DFT results

Formula & Symmetry & Case & Method & Remark & Result \\
\hline
lacunar spinel V$_{4}$GeSe$_{8}$ (001) & - & 10.0 Å film & DFT (PBEsol) & - & density of states within about 0.2 eV of the Fermi level 0.478 states/eV per atom; spin polarisation near the Fermi level -8.30 %; largest spin moment on one atom 1.080 μB \\
Hf$_{2}$TiIrO$_{8}$ (100) & Cmm2, no. 35 & 10.0 Å film & HISS & - & density of states within about 0.2 eV of the Fermi level 0.087 states/eV per atom; spin polarisation near the Fermi level -100 %; largest spin moment on one atom 1.027 μB \\
La$_{2}$Ru$_{2}$Ga$_{2}$C & - & slab cut parallel to the (100) plane, about 13 Å thick (on the ordered crystal's own axes), with In for the outermost Ga & r2SCAN meta-GGA & - & density of states within about 0.2 eV of the Fermi level 0.589 states/eV per atom \\
MgHf4In5 & P4/mmm & - & DFT (PBEsol) & - & density of states within about 0.2 eV of the Fermi level 0.540 states/eV per atom \\
Pd$_{3}$Au$_{2}$Al (010) & Cmmm, no. 65 & 12.4 Å film & HSE06 hybrid DFT & - & density of states within about 0.2 eV of the Fermi level 0.216 states/eV per atom \\
SrZn$_{2}$Sn$_{2}$ & P2$_{1}$/m, no. 11 & - & MS0 & - & density of states within about 0.2 eV of the Fermi level 0.240 states/eV per atom \\
TaCoNi$_{2}$ (100) & I$\bar{4}$m2, no. 119 & 9.1 Å film & MS-PBEl & - & density of states within about 0.2 eV of the Fermi level 0.994 states/eV per atom \\
Pt$_{3}$CuAl$_{2}$ (110) & P4/mmm, no. 123 & 4.0 Å film & TASK & doubtful & density of states within about 0.2 eV of the Fermi level 0.274 states/eV per atom \\
KScRu$_{2}$O$_{6}$ (100) & Imm2, no. 44 & 8.4 Å film & r2SCAN meta-GGA & - & density of states within about 0.2 eV of the Fermi level 0.205 states/eV per atom; spin polarisation near the Fermi level -98.55 %; largest spin moment on one atom 1.184 μB \\
NbGe2 & P6422 & - & DFT (PBEsol) & - & density of states within about 0.2 eV of the Fermi level 0.414 states/eV per atom; shear modulus (Hill average) 117.8 GPa; Young's modulus (Hill average) 283.4 GPa; elastic constant C11 298.7 GPa; elastic constant C12 75.07 GPa; elastic constant C13 72.43 GPa \\
VCrIrSi (110) & F$\bar{4}$3m, no. 216 & 6.2 Å film & DFT (PBEsol) & doubtful & density of states within about 0.2 eV of the Fermi level 0.704 states/eV per atom; spin polarisation near the Fermi level -14.84 %; largest spin moment on one atom 2.308 μB \\
HfTi$_{3}$As$_{2}$P$_{2}$ (11$\bar{2}$0) & P3m1, no. 156 & 7.1 Å film & DFT (PBEsol) & - & density of states within about 0.2 eV of the Fermi level 0.756 states/eV per atom \\
V$_{2}$IrC & R3m, no. 160 & - & HSEsol & - & density of states within about 0.2 eV of the Fermi level 0.263 states/eV per atom; mean Fermi velocity 4.748 10⁵ m/s \\
HfZrAsP & P$\bar{3}$m1, no. 164 & - & rev-vdW-DF2 & - & density of states within about 0.2 eV of the Fermi level 0.257 states/eV per atom \\
Ca$_{2}$Pd$_{2}$Cu & Fdd2, no. 43 & - & EV93 & - & density of states within about 0.2 eV of the Fermi level 0.382 states/eV per atom \\
RhAl$_{3}$ (0001) & P6$_{3}$/mmc, no. 194 & 3.9 Å film & BLYP & - & density of states within about 0.2 eV of the Fermi level 1.572 states/eV per atom \\
CoNi2Al4 & R-3m & - & vdW-DF-cx & - & density of states within about 0.2 eV of the Fermi level 0.273 states/eV per atom \\
U$_{2}$SbAsSe$_{2}$ (010) & P2$_{1}$/m, no. 11 & 4.0 Å film & DFT (PBEsol) & - & density of states within about 0.2 eV of the Fermi level 1.994 states/eV per atom; spin polarisation near the Fermi level 99.95 %; largest spin moment on one atom 2.261 μB \\
V$_{2}$Se$_{3}$ & C2/m, no. 12 & 2D sheet, 2 layers & rev-vdW-DF2 & doubtful: the average over energy may be far from the value at the Fermi level itself, and can even change the other way & density of states within about 0.2 eV of the Fermi level 0.432 states/eV per atom \\
Mg3ZnIn2 & P4/mmm & (110) surface, 8.9 Å film & DFT (PBEsol) & - & density of states within about 0.2 eV of the Fermi level 0.435 states/eV per atom \\
YTi$_{2}$Ru$_{3}$ (110) & P4/mmm, no. 123 & 6.6 Å film & r2SCAN meta-GGA & doubtful & density of states within about 0.2 eV of the Fermi level 0.956 states/eV per atom \\
FeRh2Al8 & - & (001) film, about 11 Å thick (on the ordered crystal's own axes), with Ga for the outermost Al & r2SCAN meta-GGA & - & density of states within about 0.2 eV of the Fermi level 0.273 states/eV per atom; largest spin moment on one atom 1.637 μB \\
La$_{3}$Co$_{3}$Sb (0001) & P6$_{3}$/m, no. 176 & 10.6 Å film & r2SCAN meta-GGA & - & density of states within about 0.2 eV of the Fermi level 0.708 states/eV per atom; spin polarisation near the Fermi level -31.62 %; largest spin moment on one atom 1.870 μB \\
Mg$_{4}$ZnGa (110) & P4/mmm, no. 123 & 11.5 Å film & r2SCAN meta-GGA & doubtful & density of states within about 0.2 eV of the Fermi level 0.410 states/eV per atom \\
Si$_{4}$C (101) & I4$_{1}$/amd, no. 141 & 10.4 Å film & r2SCAN+D3(BJ)-ATM & - & density of states within about 0.2 eV of the Fermi level 0.255 states/eV per atom \\
Sc$_{2}$Te & - & slab cut parallel to the (100) plane, about 8 Å thick, with Hf for the outermost Sc & r2SCAN meta-GGA & - & density of states within about 0.2 eV of the Fermi level 1.235 states/eV per atom \\
BeCu (110) & Pm$\bar{3}$m, no. 221 & 3.8 Å film & DFT-LDA & doubtful & density of states within about 0.2 eV of the Fermi level 0.465 states/eV per atom \\
lutetium polonide (LuPo) & Fm$\bar{3}$m, no. 225 & (110) surface plane, 10.9 Å film & r2SCAN meta-GGA & - & density of states within about 0.2 eV of the Fermi level 0.885 states/eV per atom \\
CaAg4Zn2 & I4/mmm & - & vdW-DF-cx & - & density of states within about 0.2 eV of the Fermi level 0.340 states/eV per atom \\
K$_{2}$Pd$_{2}$CoS$_{4}$ (110) & Fmmm, no. 69 & 10.5 Å film & DFT-LDA & - & density of states within about 0.2 eV of the Fermi level 0.579 states/eV per atom; spin polarisation near the Fermi level -91.33 %; largest spin moment on one atom 1.388 μB \\
Hf2TaC2N & P3m1 & (11-20) surface, 6.4 Å film & r2SCAN meta-GGA & - & density of states within about 0.2 eV of the Fermi level 0.407 states/eV per atom \\
CaAg$_{2}$Sn (100) & Pmmn, no. 59 & 12.2 Å film & DFT-LDA & - & density of states within about 0.2 eV of the Fermi level 0.386 states/eV per atom \\